Calculated properties

scalar-relativistic ωB97M-V gives a pair of neutral Si and Cu atoms in vacuum (lowest-energy state found, with respect to the isolated atoms) (remark: not checked against measurements) a potential energy of interaction with the atoms 0.2 Å apart of 7745.8 eV, a potential energy of interaction with the atoms 0.25 Å apart of 4889.4 eV, a potential energy of interaction with the atoms 0.3 Å apart of 3192.3 eV, a potential energy of interaction with the atoms 0.35 Å apart of 2162.2 eV, a potential energy of interaction with the atoms 0.4 Å apart of 1503.7 eV and a potential energy of interaction with the atoms 0.45 Å apart of 1074.8 eV.

r2SCAN+rVV10 predicts that a (110) superlattice of perovskite SrTiO3 and SrZrO3 (1 and 1 cation planes in turn, stress-free, space group P21) (remark: not checked against measurements) has a proportion of the valence band edge derived from oxygen states of 0.96, a normalised weight w_Ti at the conduction band edge of 0.74 and a normalised weight w_Zr at the conduction band edge of 0.18.

RPBE//rev-vdW-DF2 predicts that the reaction Co(acac)2(g) + 2 SiH3N(CH3)2(g) → CoSi2(s) + 2 CH3NCH2(g) + 3 C2H2(g) + 4 CO(g) + 8 H2(g) (acac: acetylacetonate) (remark: this method missed its lab check, putting depositions too far uphill) has a reaction energy without zero-point or thermal corrections of 12.55 eV, a free energy change of the reaction at 200 °C, 1 bar of each gas of 1.38 eV, a free energy change of the reaction at 300 °C, 1 bar of each gas of -0.56 eV and a free energy change of the reaction at 400 °C, 1 bar of each gas of -2.51 eV.

RPBE gives Ni_Cu in theta-copper dialuminide (remark: not checked against measurements) a V_rel of -3.1 Å^3, a rate of change of formation energy with (001) in-plane biaxial tensile strain of 21 meV/% and a strain derivative of the defect formation energy under uniaxial tension along [100] of 7 meV/%.

transition-state theory on PBEsol predicts that a single adsorbed nickel atom on a pseudomorphic nickel double layer supported on Cu(111) (remark: not checked against measurements; the added element's arrangement is assumed; only a scale, as the barrier is under 3 kT) has a k_hop per path along the easiest direction (T = 100 °C) of 2.2e+11 s⁻¹, a k_hop per path along the easiest direction (T = 250 °C) of 4.5e+11 s⁻¹ and a k_hop per path along the easiest direction (T = 400 °C) of 6.7e+11 s⁻¹.

r2SCAN ΔSCF on HSE06 geometries gives a Hf atom (bonded to 6 O at 1.98 to 2.17 Å; 2.2 Å into the amorphous HfO2 from the interface) in a stack of HfO2/Si(001) interface (remark: atoms' shifts narrowly missed their lab check; one small model of the interface; the frozen core made Hf's shifts 21% too large in test molecules) a Hf 4f CLS vs. mean BE inside a-HfO2 of -0.16 eV.

DFT-r2SCAN predicts that regular O atom near the a-HfO2/a-In2O3 interface (0.3 Å into the amorphous In2O3 from interface 2, total charge +1, reaction: O-H → H on another O, sought towards the channel's middle) (remark: one path at one site in one model; only H's modes are counted; not checked against measurements) has a ZPE correction to the forward barrier (H) of -0.136 eV, a ZPE correction to the forward barrier (D) of -0.096 eV, a ΔZPE‡_rev (H) of -0.137 eV, a ZPE(transition state) − ZPE(final state) for deuterium of -0.097 eV, a zero-point vibrational energy (ZPVE) correction to the energy of reaction, with H of 0.001 eV and a ZPE correction to the reaction energy (D) of 0.001 eV.

HSE06 on r2SCAN geometries predicts that a Zn atom (neighbours O at 1.99, 2.04, 2.04, 2.10 and 2.25 Å; nearest metal Zn at 2.83 Å; 3.84 Å from the defect) at an O vacancy (charge +1; the missing O was bonded to 1 In, 1 Ga and 2 Zn; nearest metals Zn at 1.6 Å, Ga at 1.9 Å, Zn at 2.3 Å, In at 3.0 Å and Ga at 3.2 Å) in amorphous InGaZnO4 (remark: not checked against measurements; a learned potential made the glass; the structure isn't a minimum in HSE06; the isotropic part lacks core polarization; this form is never the stable one in HSE06) has an isotropic HFCC of ⁶⁷Zn of 11.0 MHz, a zinc-67 principal hyperfine parameter A of smallest magnitude of 10.6 MHz, an intermediate-magnitude principal value of the ⁶⁷Zn hyperfine tensor of 10.8 MHz and a largest-magnitude principal component of the zinc-67 hyperfine interaction of 11.8 MHz.

transition-state theory on rev-vdW-DF2//r2SCAN+rVV10 predicts that the reaction AsH3(g) → AsH2* + H* (dissociative adsorption; AsH2 goes to the Ga atom and H to the P atom) at two bonded surface atoms (bare Ga and bare P) on clean In0.5Ga0.5P(110) surface (A = 1.36 nm² per surface cell) (remark: r2SCAN+rVV10 missed its lab check on barriers; one random arrangement of the alloy) has a common logarithm of the barrier-crossing frequency per free site, in s⁻¹, from the gas at 1 Torr and 400 °C of -1.0, a common logarithm of the barrier-crossing frequency per free site, in s⁻¹, from the gas at 1 Torr and 550 °C of -0.3, a common logarithm of the barrier-crossing frequency per free site, in s⁻¹, from the gas at 1 Torr and 700 °C of 0.2, a log10 of the rate constant in s⁻¹ from the adsorbed state at 400 °C of 5.6, a log10 of the rate constant in s⁻¹ from the adsorbed state at 550 °C of 6.9 and a log10 of the rate constant in s⁻¹ from the adsorbed state at 700 °C of 7.8.

rev-vdW-DF2//r2SCAN+rVV10 predicts that the reaction Hf(OiPr)4 → C12H27HfO4* + H* (by C-H scission, on the surface's metal atoms; Hf(OiPr)4 = tetraisopropoxohafnium) on clean TiN (100) facet (A = 1.78 nm² per cell) (remark: not checked against measurements) has an energy of the adsorbed products relative to the separated reactants of -2.43 eV.

r2SCAN on HSE06 geometries predicts that As_Si–B_Si in quartz (silica) (space group P3221) (charge -1, spin 1/2, about C1 symmetry, nucleus: O with 1 Si at 1.60 Å and 1 As at 1.89 Å, 1.89 Å from the atom with the most spin) (remark: this charge is never the stable one) has a nuclear quadrupole coupling constant of ¹⁷O of -5.60 MHz and a ∫(ρ↑ − ρ↓) dV over the atom's Voronoi cell of 0.220 electrons.

DFT-r2SCAN predicts that LuPtSn (space group P-62m) (r2SCAN-optimized geometry) has a ballistic conductance per unit area across the (0001) plane of 0.406 ×10¹⁵ S/m², a ballistic conductance per unit area across the (10-10) plane of 0.190 ×10¹⁵ S/m², a ballistic conductance per unit area across the (11-20) plane of 0.183 ×10¹⁵ S/m² and a ballistic conductance per unit area across the (10-11) plane of 0.377 ×10¹⁵ S/m².

DFT-HSE06 predicts that Zn on Si's site next to interstitial Cu in diamond cubic Si (space group Fd-3m) (charge 0, spin 1/2, about Cs symmetry, nucleus: Si with 4 Si at 2.35 to 2.36 Å, 3.86 Å from the atom with the most spin, mean of 2 alike) (remark: the isotropic part lacks core polarization) has a ²⁹Si isotropic hf coupling (Axx + Ayy + Azz)/3 of -9.94 MHz and a ²⁹Si anisotropic hyperfine parameter b (with A∥ = a + 2b) of -3.84 MHz.

B2GP-PLYP-D3(BJ)//ωB97X-D3(BJ) gives gaseous CoH(CO)2 (name: dicarbonylhydridocobalt) (remark: not checked against measurements; spin-contaminated) an IP_ad of 7.65 eV.

HSE06-D3(BJ)//r2SCAN+rVV10 predicts that the reaction Al* + Hdmae(g) → Al(dmae)* + H* (on O) (dmae = 2-dimethylaminoethoxide) at a top Al atom (originally bonded to 3 O) on bare α-Al2O3(0001) (1.37 nm² cell) (remark: not checked against measurements) has an energy of reaction for ligand uptake of -3.57 eV.

HSE06-D3(BJ)//r2SCAN+rVV10 predicts that the reaction Al(CH3)3(g) + H* → Al(CH3)2* + CH4(g) (exchange with a surface group; the two bonds swap partners) at a surface C atom on H-covered 4H-SiC(000-1) (0.98 nm² cell) (remark: its k-points omit Γ, so the gap may be too wide) has a lowest unoccupied eigenvalue of the final-state slab (E_vac = 0, any gas-phase product removed) of -1.03 eV.

DFT-HSE06 predicts that an interstitial H defect in the near-interface region of an Al2O3/4H-SiC(0001) stack (4.9 Å into the amorphous Al2O3 from interface 1, the Si face, (0001), of 4H-SiC against Al2O3, bonded to 1 O at charge +1, bonded to 2 Al at charge -1, Fermi level at the VBM of 4H-SiC, against H2 molecules) (remark: one site in one model; not checked against measurements) has a ΔEf, charge state +1 of -1.02 eV and a ΔEf, charge state 0 of 2.66 eV.

DFT (LDA) predicts that wurtzite-type AlN with lutetium substituted on 33.3% of the cation sites (biaxially strained (-2%) (0001) film, single Al32Lu16N48 SQS, coherent polarization reversal through the layered hexagonal phase) (remark: the same calculation in r2SCAN+rVV10 missed its lab check; real films switch at far lower fields) has an intrinsic switching field from the maximum slope of the energy path, forward of 35.1 MV/cm and an intrinsic Ec from the steepest slope of the path (backward) of 35.2 MV/cm.

ωB97M-V//ωB97X-D3(BJ) predicts that the gas-phase dissociation SnHEt3⁻ → SnHEt2⁻ + C2H5 (remark: not checked against measurements; the ion is at best metastable) has a dissociation energy at 0 K of 0.40 eV.

PBEsol on r2SCAN+rVV10 geometries gives an unsupported (101) nanosheet comprising 5 cationic layers of t-HfO2 (P42/nmc) (Miller indices referred to a 3.6 × 3.6 × 5.2 Å cell, NH substituted for O, 2 per 45 Å² surface cell on each side) (remark: not checked against measurements; it may have no barrier to the lower form; only metastable) a surface energy γ (mean of both faces, relative to the crystal and free NH3 and H2O at 0 K) of 1.88 J/m^2, an excess energy over the bulk monoclinic (P21/c) polymorph and free NH3 and H2O molecules at 0 K of 660.3 meV per cation and a surface functionalization energy per O replaced by NH (from the bare film, reactant NH3, byproduct H2O, negative if downhill) of 0.895 eV.

transition-state theory on RPBE//r2SCAN+rVV10 gives the ligand transfer F* + HI → I* + HF, which hands I to a top Zr atom (originally bonded to 5 F and 3 O) on fluorinated (-111) surface of monoclinic ZrO2 with 18.0 F atoms per nm² (surface area of 1.33 nm² per cell) (remark: r2SCAN+rVV10 missed its lab check on barriers; a lower path may exist; the starting site has a lower form; the surface is metastable, as it has a lower form) a log10 of the gas-surface reaction rate per open site in s⁻¹ at 1 Torr and 150 °C, gas phase as the initial state of -18.1, a log10 of the gas-surface reaction rate per open site in s⁻¹ at 1 Torr and 250 °C, gas phase as the initial state of -14.2 and a log10 of the gas-surface reaction rate per open site in s⁻¹ at 1 Torr and 350 °C, gas phase as the initial state of -11.5.

r2SCAN + Landauer transport gives the symmetric tilt grain boundary (113)[1-10] of C11b-type MoSi2 (remark: this method missed its lab check on pure metals' clean boundaries; sensitive to the cell, as the crystal has few channels; may not be converged) a specific resistance of 20.4 fΩ m², an electron reflection coefficient R (mean) of 73.3 % and an areal Landauer conductance of 0.03594 ×10¹⁵ S/m².

transition-state theory on rev-vdW-DF2//r2SCAN+rVV10 gives the reaction HfCpCl3 → C5H4Cl3Hf* + H* (by C-H scission; HfCpCl3 = trichloro(cyclopentadienyl)hafnium) at a full inhibitor layer of aniline (bound by aniline → C6H6N* + ½ H2; 2.0 per nm²) on clean tungsten (110) surface (at a gas pressure of 10 Pa, in a 1.48 nm² simulation cell) (remark: not checked against measurements; assumes that the H is carried off; with estimated vibrations) a log10 of the net rate per site in s⁻¹ at 150 °C, for this reaction in the absence of competing ones of 2.2, a log10 of the net rate per site in s⁻¹ at 250 °C, for this reaction in the absence of competing ones of 1.4 and a log10 of the net rate per site in s⁻¹ at 350 °C, for this reaction in the absence of competing ones of 1.0.

DFT-HSE06 gives an Al atom (bonded to 4 O at 1.73 to 1.78 Å; 4.8 Å from the defect's centre; 0.9 Å into the amorphous Al2O3 from the interface) at interstitial H (charge -1; 0.5 Å into the amorphous Al2O3 from the interface) in a stack of a-Al2O3/a-SiO2 stack (remark: one small model of the interface; includes a wider rearrangement of the stack) a ground-state IAO charge of Al of 1.37 e.

RPBE on rescaled r2SCAN geometries predicts that an unsupported nanowire of diameter 1.46 nm with its axis along [111], made of PtAl (space group P213) (Al49Pt49 per period, 98 atoms in total) (remark: this method missed its lab check on elements' work functions) has a work function of 4.50 eV.

r2SCAN on HSE06 geometries gives C_Si–H_i in zinc-blende SiGe (space group F-43m) (an ordered alloy, charge 0, spin 1/2, about C3v symmetry, nucleus: Ge with 1 H at 2.16 Å and 3 Si at 2.35 Å, with the most spin) a ∫(ρ↑ − ρ↓) dV over the atom's Voronoi cell of 0.413 electrons.

DFT-r2SCAN gives interstitial Cl in amorphous In-Ga oxide (In:Ga = 1:5) (at a site where it rests at charge -1 as a chloride ion, with Cl bonded to Ga at 2.27 Å, Ga at 2.60 Å, Fermi level at the conduction band minimum, against ½Cl2) (remark: a learned potential made the glass; not checked against measurements; one site in one model) a ΔEf (charge -1) of -0.27 eV.

PBEsol + defect scattering theory predicts that N_i in Al3Lu (space group Pm-3m) (remark: not checked against measurements) has a dilute-limit defect resistivity per at.% of 14.8 μΩ cm per at.%.

r2SCAN+rVV10 gives one H2O molecule in amorphous SiOₓ with x = 1.5 (modelled as Si44O66) (at one cell's bottleneck, in a ring of 10 Si and 9 O atoms, centred 2.52 Å from the nearest atom of the undisturbed glass, closest contact H to O 1.76 Å, at the transition state) (remark: the glass is a bond-switching model) an overall charge on the molecule by Bader partitioning of -0.03 e, a bond length (maximum over the molecule's bonds) of 0.969 angstrom, a largest single-atom displacement of the glass network of 0.24 angstrom and a distortion energy of the glass matrix of 0.13 eV.

DFT-r2SCAN predicts that an O atom (bonded to 2 In and 1 Ga; 2.55 Å from the defect) at an O vacancy holding one H (charge +1; as H on metal; the missing O was bonded to 3 In and 1 Ga; nearest metals Ga at 1.9 Å, In at 2.2 Å, In at 2.5 Å, In at 2.8 Å and In at 3.2 Å) in a-In-Ga-O (cation ratio In:Ga = 1:1) (remark: not checked against measurements; a learned potential made the glass; without the cell's charged background, about 0.2 eV higher per unit of positive charge; with the core hole its sign may differ) has an initial-state chemical shift of the O 1s binding energy from its mean in the defect-free film of 0.13 eV and an O 1s binding energy shift without final-state effects, relative to the same atom in the absence of the defect of 0.35 eV.

PBEsol ΔSCF on r2SCAN+rVV10 geometries gives a C atom (in CH3Zn; bonded to 3 H and Zn) of reacted ZnMe2 (split into CH3Zn (on Rh) and CH3 (on Rh)) on bare Rh(111) (coverage 1.01 per nm²) (remark: not checked against measurements; other products may be lower; a charge-transfer final state, so the main line may lie higher) a core-level C 1s binding-energy shift (relative to C bonded to 3 H and Zn in gaseous ZnMe2, after adding the adsorbate-free surface's work function) of -1.51 eV.

r2SCAN+rVV10 gives HfO2:Be (Pca2₁, 6.25% cation-site substitution, 3.12% of O sites vacant for charge balance) (zero pressure, one Hf30Be2O62 SQS) an ECN of Be of 3.4, a mean interatomic distance from Be to its bonded neighbors of 1.632 angstrom, an ECN of Hf of 6.5, a mean interatomic distance from Hf to its bonded neighbors of 2.120 angstrom, an ECN of O of 3.1 and a mean interatomic distance from O to its bonded neighbors of 2.073 angstrom.